dissociation of adsorbed HCOOH into adsorbed COOH and H on F-precovered Mo(321) (10.8 F atoms per nm²), surface cell area 1.11 nm² by RPBE//rev-vdW-DF2 (remark: the layer rearranges into a higher form than its reference, and a lower one may exist) => reverse activation barrier from the separately adsorbed products 0.63 eV
dissociation of SiHCl₃* into SiHCl₂* and Cl* on the Si-terminated (112) surface of tetragonal WSi₂ precovered with 14.5 Si/nm², surface cell area 1.24 nm² by RPBE//rev-vdW-DF2 (remark: the surface itself rearranges; an adsorbed state may be short-lived; the search may have missed a lower arrangement of the layer; the saddle is mainly another motion than the bond's breaking) => reverse activation barrier from the separately adsorbed products 1.84 eV